First-principles data

loss of H⁺ from the neutral complex [Ge(C₂O₄)(OH)₂(H₂O)₂] to give [Ge(C₂O₄)(OH)₃(H₂O)]⁻ in water, ligand, in any protonation state: oxalate by DLPNO-CCSD(T)/CBS//B3LYP-D4 plus ωB97M-V/SMD solvation with no outer waters and a literature proton hydration energy (remark: the same calculation in ωB97M-V/SMD missed its lab check; the method's mean absolute error on like measurements is 4.4 log units) => −log₁₀ Ka (T = 25 °C) -2.3
Zr₄Al₃ (space group P6/mmm), r2SCAN-relaxed structure by HSE06 => ⟨vF⟩ 6.61 ×10⁵ m/s
HCl* + * → Cl* + H* on Rh(211), with * a surface site by RPBE//rev-vdW-DF2 (remark: no saddle, as the path falls straight to the products; a reactant or product has no intact minimum) => apparent activation energy along the proposed path, relative to the reactant in the gas phase 0.11 eV
PF3 adsorbed on Ir(111) precovered with 5.6 CO per nm², 1.61 nm² cell by r2SCAN+rVV10//rev-vdW-DF2 (remark: the same calculation in rev-vdW-DF2 missed its lab check on clean surfaces) => adsorption energy E_ads (negative = bound) -2.37 eV